First-principles data

Within hybrid DFT (HSE06), Cu substituting for Ta in double perovskite Sr2AlTaO6 [Fm-3m] (25% Cu) is found to have a lattice parameter a of 7.731 angstrom, a ⟨d⟩ from the doped site to its 6 NNs of 1.879 angstrom and a change in cell volume per atom of -1.848 %. A S atom occupying a B lattice site (S_B) in Ir3YB2 [P6/mmm, #191] (1 out of 12) was studied in DFT (PBEsol), where its lattice parameter a equals 5.409 angstrom, its c-axis lattice parameter equals 3.185 angstrom, its ⟨d⟩ from the doped site to its 6 NNs equals 2.390 angstrom and its change in cell volume per atom equals 1.733 %. A Zn atom occupying a Tl lattice site (Zn_Tl) in Fe3Tl2S4 [Ibam, #72] (doped with 12.5% zinc) was studied in DFT (PBEsol), where its lattice parameter a equals 5.060 angstrom, its lattice constant b equals 10.24 angstrom, its c-axis lattice parameter equals 12.78 angstrom, its ⟨d⟩ from the doped site to its 18 NNs equals 3.444 angstrom and its change in cell volume per atom equals 0.182 %. Cu3PSSe3 [Cm, #8] was studied in DFT (r2SCAN), where its lattice parameter a equals 7.631 angstrom, its lattice constant b equals 7.700 angstrom and its c-axis lattice parameter equals 6.523 angstrom. Sr substituting for Ba in Ba2AuSb [P4/mmm] (12.5% Sr) was studied in DFT (r2SCAN), where its lattice parameter a equals 5.776 angstrom, its c-axis lattice parameter equals 4.176 angstrom, its ⟨d⟩ from the doped site to its 8 NNs equals 3.478 angstrom and its change in cell volume per atom equals -1.701 %. Within DFT (r2SCAN), a Mg atom occupying an Al lattice site (Mg_Al) in purple plague (Al2Au) (doped with 3.12% magnesium) is found to have a lattice parameter a of 6.022 angstrom, a ⟨d⟩ from the doped site to its 4 NNs of 2.672 angstrom and a change in cell volume per atom of 0.521 %. Experimentally, SnAu (P63/mmc) has a = 4.323, c = 5.517 Å (δ). δ-SnAu [P6_3/mmc, #194] was studied in DFT (r2SCAN), where its lattice parameter a equals 4.355 angstrom and its c-axis lattice parameter equals 5.614 angstrom. RhCr2 [Fd-3m, #227] was studied in DFT (r2SCAN), where its lattice parameter a equals 6.627 angstrom. Within DFT (r2SCAN), a Si atom occupying a P lattice site (Si_P) in GaIn3PSb3 [P1, #1] (1 out of 4) is found to have a lattice parameter a of 4.421 angstrom, a lattice constant b of 7.665 angstrom, a c-axis lattice parameter of 7.762 angstrom, a ⟨d⟩ from the doped site to its 4 NNs of 2.545 angstrom and a change in cell volume per atom of 0.299 %. Within r2SCAN+rVV10, Mo3WS2Te6 [Cm, #8] is found to have a lattice parameter a of 28.54 angstrom, a lattice constant b of 3.440 angstrom and a c-axis lattice parameter of 5.952 angstrom. Within DFT (r2SCAN), a Cd atom occupying a Ta lattice site (Cd_Ta) in L12 Ir3Ta (1 out of 8) is found to have a lattice parameter a of 3.903 angstrom, a ⟨d⟩ from the doped site to its 12 NNs of 2.805 angstrom and a change in cell volume per atom of 0.383 %. Within DFT (r2SCAN), MoVTa4C4 [P-1, #2] is found to have a lattice parameter a of 3.101 angstrom, a lattice constant b of 5.378 angstrom and a c-axis lattice parameter of 7.511 angstrom. Within DFT (r2SCAN), a Hg atom occupying an Ag lattice site (Hg_Ag) in alpha-GaAgO2 [R-3m, #166] (doped with 7.69% mercury) is found to have a lattice parameter a of 2.986 angstrom, a c-axis lattice parameter of 18.74 angstrom, a ⟨d⟩ from the doped site to its 2 NNs of 2.219 angstrom and a change in cell volume per atom of 0.804 %. Pd3Pt4Ru [I4/mmm, #139] was studied in DFT (r2SCAN), where its lattice parameter a equals 3.886 angstrom and its c-axis lattice parameter equals 15.77 angstrom. Al2CuAgTi2 [Amm2, #38] was studied in DFT (r2SCAN), where its lattice parameter a equals 8.237 angstrom, its lattice constant b equals 5.138 angstrom and its c-axis lattice parameter equals 8.869 angstrom. A Sb atom occupying a Se lattice site (Sb_Se) (site 4 of 5) in Sn4Ge4S3Se5 [Pm, #6] (1 out of 10) was studied in r2SCAN+rVV10, where its lattice parameter a equals 8.986 angstrom, its lattice constant b equals 3.902 angstrom, its c-axis lattice parameter equals 11.17 angstrom, its ⟨d⟩ from the doped site to its 3 NNs equals 2.893 angstrom and its change in cell volume per atom equals 0.041 %.